r²SCAN run on Hf₄SnC₂Bi in #187 finished: colour CIELAB (L*) = 76, colour CIELAB (a*) = 1, colour CIELAB (b*) = 1, colour CIELAB (C*) = 1
r²SCAN+rVV10 run on RbTa2Se4 in C2/m finished: magnetic moment = 0.00 μB/atom
r²SCAN run on Rh2ZrAl in Fm-3m finished: formation energy = -1.02 eV/atom
r²SCAN run on Cs₂TeO₂F₄ in #12 finished: distance to the next valence band = 0.00 eV